Calculated properties

The (001) face of Os₄Ac₃Ge₁₃ (space group No. 119) was studied in r2SCAN (remark: perhaps lowered by a distortion), where its surface formation energy equals 0.91 J m⁻².

Within r2SCAN+rVV10, Ag₂RbAsS₄ (space group No. 152) is found to have a K0 of 42 GPa.

Within r2SCAN, La2Ac2AlN3 (space group I4mm) is found to have a computed bandgap energy of 0.00 eV.

Mg₃CaO₄ (space group No. 166) was studied in r2SCAN, where its V/N equals 10.4 Å3/atom.

Ga₇Li₃N₈ (space group No. 26) was studied in r2SCAN, where its K0 equals 131 GPa.

Within r2SCAN, pyrochlore Ru₂In₂O₇ (remark: the magnetic order is undecided) is found to have a magnetization M of 0.00 μB/atom.

Within r2SCAN+rVV10, Ac₇BaSb₅Te₂Se (space group No. 123) is found to have a density of 7.29 g cm⁻³, an energy above the lowest-energy combination of other phases of 28 meV atom⁻¹, a cohesive energy Ec of 4.87 eV atom⁻¹ and a density of states at the Fermi level of 0.26 per eV per atom.

Within r2SCAN, Pr₁₀H₆Se₁₅ (space group No. 176) is found to have an E_f of -1.72 eV atom⁻¹.

Al₄Ni₅Si₄ (space group No. 215) was studied in r2SCAN, where its G-modulus equals 84 GPa and its Young's modulus of elasticity equals 216 GPa.

Within r2SCAN+rVV10, In4Sb3Se (space group I-42m) is found to have a K0 of 42 GPa.

The (100) face of Nb₃IrCr₂O₁₂ (space group No. 109) (on: cation) was studied in r2SCAN+U (remark: with the H2O split), where its Ead of H₂O on a metal(loid) cation equals -1.99 eV and its H₂O adsorption energy minus NH₃ adsorption energy on a metal/metalloid cation equals 0.63 eV.

Within r2SCAN, Cd2B2O5 (space group P-1) is found to have a K0 of 110 GPa.